Compound & System & Theory & Remark & Result \\
\hline
amorphous InZnO_x (In/Zn = 1/5) & Zn atom (bonded to 4 O at 1.94 to 2.03 Å) (the 2nd highest in coupling of 3 such), quenched sample no. 6, free of defects & LAK on r2SCAN geometries & such values missed their lab check; a learned potential made the glass & zinc-67 quadrupolar coupling C_Q 14.1 MHz \\
In-Ga-Zn oxide (amorphous, 1:4:1 metal atomic ratio) & Zn atom (bonded to 4 O; 3.00 Å from the defect) at an O vacancy with one H 3.1 Å away (charge -1; as H on metal; the missing O was bonded to 3 Ga; the metals nearest to the vacant site are Ga at 1.6 Å, Ga at 2.3 Å, Ga at 2.6 Å, Ga at 3.0 Å and Zn at 3.2 Å) & HSE06 on r2SCAN geometries & such values missed their lab check; a learned potential made the glass; it may ionize in a larger cell; metals trap two of the electrons, and in HSE06 such forms are almost never as stable as charge +1; includes a lasting rearrangement of the glass; the sign means little, as η is near 1 & zinc-67 quadrupolar coupling C_Q -10.3 MHz \\
In-Ga-Zn oxide (amorphous, 1:1:2 metal atomic ratio) & Zn atom (bonded to 4 O at 1.95 to 2.05 Å), quenched sample no. 8, free of defects & LAK on r2SCAN geometries & such values missed their lab check; a learned potential made the glass & zinc-67 quadrupolar coupling C_Q -20.3 MHz \\
amorphous GaZnO_x (Ga/Zn = 1/5) & Zn atom (bonded to 4 O; 3.45 Å from the defect) at interstitial H (charge +1; as a hydroxyl; nearest metals Zn at 2.4 Å, Zn at 2.5 Å, Zn at 2.5 Å, Zn at 2.6 Å and Zn at 2.6 Å) & HSE06 on r2SCAN geometries & such values missed their lab check; a learned potential made the glass & zinc-67 quadrupolar coupling C_Q 30.7 MHz \\
amorphous InZnO_x (In/Zn = 1/2) & Zn atom (bonded to 4 O; 3.43 Å from the defect) at interstitial H (charge -1; as a hydroxyl; nearest metals Zn at 2.5 Å, Zn at 2.7 Å, In at 2.8 Å, Zn at 2.8 Å and In at 3.1 Å) & LAK on r2SCAN geometries & such values missed their lab check; a learned potential made the glass; it may ionize in a larger cell; metals trap two of the electrons, and in HSE06 such forms are almost never as stable as charge +1; includes a lasting rearrangement of the glass & zinc-67 quadrupolar coupling C_Q 21.8 MHz \\
amorphous InZnO_x (In/Zn = 1/3) & Zn atom (neighbours O at 1.94, 2.00 and 2.04 Å; H at 1.58 Å; nearest metal Zn at 2.95 Å; 1.58 Å from the defect) at interstitial H (charge -1; as H on metal; nearest metals Zn at 1.6 Å, In at 1.9 Å, Zn at 2.4 Å, Zn at 3.1 Å and Zn at 3.4 Å) & HSE06 on r2SCAN geometries & such values missed their lab check; a learned potential made the glass; usually not the lowest form at this charge; the sign means little, as η is near 1 & zinc-67 quadrupolar coupling C_Q 16.1 MHz; quadrupolar asymmetry 0.92 \\
a-InGaZnO₄ (low density, 5.53 g/cc) & Zn atom (bonded to 4 O; 2.57 Å from the defect) at an O vacancy with one H 2.6 Å away (charge -1; as H on metal; the missing O was bonded to 2 In and 1 Zn; the metals nearest to the vacant site are In at 1.5 Å, In at 1.9 Å, Zn at 3.3 Å, Zn at 3.4 Å and Zn at 3.5 Å) & DFT (r2SCAN) & such values missed their lab check; a learned potential made the glass; the structure isn't a minimum in HSE06; metals trap two of the electrons, and in HSE06 such forms are almost never as stable as charge +1 & zinc-67 quadrupolar coupling C_Q 25.5 MHz; quadrupolar asymmetry 0.09 \\
In-Ga-Zn oxide (amorphous, 1:2:1 metal atomic ratio) & Zn atom (bonded to 5 O; 3.45 Å from the defect) at an O vacancy (charge +2; the missing O was bonded to 1 In and 2 Ga; nearest metals Ga at 2.0 Å, In at 2.4 Å, Ga at 3.0 Å, Ga at 3.1 Å and Ga at 3.2 Å) & DFT (r2SCAN) & such values missed their lab check; a learned potential made the glass & zinc-67 quadrupolar coupling C_Q 13.9 MHz; quadrupolar asymmetry 0.32 \\
amorphous GaZnO_x (Ga/Zn = 1/2) & Zn atom (bonded to 4 O; 3.44 Å from the defect) at an O vacancy with one H 3.9 Å away (charge -1; as H on metal; the missing O was bonded to 1 Ga and 3 Zn; the metals nearest to the vacant site are Zn at 1.5 Å, Zn at 1.6 Å, Zn at 1.8 Å, Zn at 2.0 Å and Zn at 3.3 Å) & DFT (r2SCAN) & such values missed their lab check; a learned potential made the glass; metals trap two of the electrons, and in HSE06 such forms are almost never as stable as charge +1; the sign means little, as η is near 1 & zinc-67 quadrupolar coupling C_Q 9.7 MHz; quadrupolar asymmetry 0.97 \\
amorphous GaZnO_x (Ga/Zn = 5/1) & Zn atom (bonded to 4 O; 2.81 Å from the defect) at an O vacancy holding two H (charge 0; as two H on metals; the missing O was bonded to 3 Ga; nearest metals Ga at 1.7 Å, Ga at 1.9 Å, Ga at 2.1 Å, Zn at 2.9 Å and Ga at 3.0 Å) & HSE06 on r2SCAN geometries & such values missed their lab check; a learned potential made the glass & zinc-67 quadrupolar coupling C_Q -18.3 MHz \\
amorphous InZnO_x (In/Zn = 2/1) & Zn atom (with a share of the trapped electrons; neighbours O at 1.92, 2.00 and 2.02 Å; nearest metal Zn at 2.41 Å; 1.82 Å from the defect) at an O vacancy with one H 3.7 Å away (charge -1; as H on metal; the missing O was bonded to 1 In and 2 Zn; the metals nearest to the vacant site are Zn at 1.7 Å, In at 1.8 Å, Zn at 1.8 Å, Zn at 3.0 Å and In at 3.4 Å) & LAK on r2SCAN geometries & such values missed their lab check; a learned potential made the glass; it may ionize in a larger cell; metals trap two of the electrons, and in HSE06 such forms are almost never as stable as charge +1 & zinc-67 quadrupolar coupling C_Q -10.5 MHz; quadrupolar asymmetry 0.79 \\
In-Ga-Zn oxide (amorphous, 2:1:2 metal atomic ratio) & Zn atom (bonded to 4 O at 1.89 to 1.99 Å), quenched sample no. 7, free of defects & LAK on r2SCAN geometries & such values missed their lab check; a learned potential made the glass & zinc-67 quadrupolar coupling C_Q -15.9 MHz \\
amorphous GaZnO_x (Ga/Zn = 1/1) & Zn atom (bonded to 4 O; 3.25 Å from the defect) at an O vacancy holding two H (charge 0; as two H on metals; the missing O was bonded to 1 Ga and 2 Zn; nearest metals Ga at 1.8 Å, Zn at 2.0 Å, Zn at 2.1 Å, Zn at 2.8 Å and Zn at 3.7 Å) & DFT (r2SCAN) & such values missed their lab check; a learned potential made the glass & zinc-67 quadrupolar coupling C_Q -23.6 MHz; quadrupolar asymmetry 0.78 \\
amorphous In-Ga-Zn oxide (In:Ga:Zn = 1:1:4) & Zn atom (neighbours O at 1.91, 1.93 and 2.00 Å; H at 1.75 Å; nearest metal Zn at 2.82 Å; 1.75 Å from the defect) at an O vacancy holding one H (charge -1; as H on metal; the missing O was bonded to 1 In and 3 Zn; nearest metals Zn at 1.7 Å, Zn at 1.9 Å, Zn at 2.0 Å, In at 2.4 Å and Zn at 3.6 Å) & DFT (r2SCAN) & such values missed their lab check; a learned potential made the glass; it may ionize in a larger cell; metals trap two of the electrons, and in HSE06 such forms are almost never as stable as charge +1; includes a lasting rearrangement of the glass & zinc-67 quadrupolar coupling C_Q -25.8 MHz; quadrupolar asymmetry 0.65 \\
In-Ga-Zn oxide (amorphous, 1:3:2 metal atomic ratio) & Zn atom (bonded to 5 O; 3.30 Å from the defect) at an O vacancy holding one H (charge -1; as H on metal; the missing O was bonded to 2 Ga and 1 Zn; nearest metals Ga at 1.6 Å, Zn at 1.7 Å, Ga at 1.9 Å, Ga at 2.9 Å and Zn at 3.4 Å) & DFT (r2SCAN) & such values missed their lab check; a learned potential made the glass; it may ionize in a larger cell; metals trap two of the electrons, and in HSE06 such forms are almost never as stable as charge +1 & zinc-67 quadrupolar coupling C_Q 23.3 MHz; quadrupolar asymmetry 0.30 \\
amorphous In-Ga-Zn oxide (In:Ga:Zn = 3:1:1) & Zn atom (bonded to 4 O; 2.27 Å from the defect) at an O vacancy holding one H (charge -1; as H on metal; the missing O was bonded to 2 In and 2 Zn; nearest metals Zn at 1.7 Å, In at 2.2 Å, Zn at 2.3 Å, In at 2.6 Å and Zn at 3.7 Å) & HSE06 on r2SCAN geometries & such values missed their lab check; a learned potential made the glass; it may ionize in a larger cell; metals trap two of the electrons, and in HSE06 such forms are almost never as stable as charge +1 & zinc-67 quadrupolar coupling C_Q -27.0 MHz \\
In-Ga-Zn oxide (amorphous, 2:1:3 metal atomic ratio) & Zn atom (bonded to 4 O; 2.39 Å from the defect) at interstitial H (charge +1; as a hydroxyl; nearest metals Zn at 2.4 Å, Zn at 2.4 Å, In at 2.5 Å, In at 2.6 Å and In at 2.7 Å) & DFT (r2SCAN) & such values missed their lab check; a learned potential made the glass & zinc-67 quadrupolar coupling C_Q 17.5 MHz; quadrupolar asymmetry 0.47 \\
In-Ga-Zn oxide (amorphous, 1:3:6 metal atomic ratio) & Zn atom (bonded to 4 O; 3.46 Å from the defect) at an O vacancy (charge 0; the missing O was bonded to 1 In, 1 Ga and 2 Zn; nearest metals In at 1.6 Å, Ga at 1.9 Å, Zn at 2.1 Å, Zn at 2.1 Å and Zn at 3.5 Å) & HSE06 on r2SCAN geometries & such values missed their lab check; a learned potential made the glass & zinc-67 quadrupolar coupling C_Q 19.0 MHz \\
In-Ga-Zn oxide (amorphous, 5:1:6 metal atomic ratio) & Zn atom (bonded to 5 O; 3.16 Å from the defect) at an O vacancy holding one H (charge -1; as H on metal; the missing O was bonded to 2 In and 1 Ga; nearest metals Ga at 1.6 Å, In at 1.7 Å, In at 2.4 Å, Zn at 3.3 Å and Zn at 3.7 Å) & HSE06 on r2SCAN geometries & such values missed their lab check; a learned potential made the glass; it may ionize in a larger cell; metals trap two of the electrons, and in HSE06 such forms are almost never as stable as charge +1 & zinc-67 quadrupolar coupling C_Q -26.7 MHz \\
amorphous InZnO_x (In/Zn = 1/1) & Zn atom (bonded to 4 O at 1.87 to 2.08 Å), quenched sample no. 5, free of defects & r2SCAN with semicore states & such values missed their lab check; a learned potential made the glass & zinc-67 quadrupolar coupling C_Q -31.5 MHz \\
In-Ga-Zn oxide (amorphous, 3:2:1 metal atomic ratio) & Zn atom (bonded to 5 O; 3.02 Å from the defect) at an O vacancy holding one H (charge -1; as H on metal; the missing O was bonded to 1 In, 1 Ga and 2 Zn; nearest metals Ga at 1.8 Å, Zn at 1.8 Å, In at 2.4 Å, Zn at 2.4 Å and Ga at 2.6 Å) & LAK on r2SCAN geometries & such values missed their lab check; a learned potential made the glass; it may ionize in a larger cell; metals trap two of the electrons, and in HSE06 such forms are almost never as stable as charge +1 & zinc-67 quadrupolar coupling C_Q -8.6 MHz \\
amorphous GaZnO_x (Ga/Zn = 2/1) & Zn atom (bonded to 4 O at 1.88 to 2.09 Å), quenched sample no. 8, free of defects & r2SCAN with semicore states & such values missed their lab check; a learned potential made the glass & zinc-67 quadrupolar coupling C_Q 23.0 MHz \\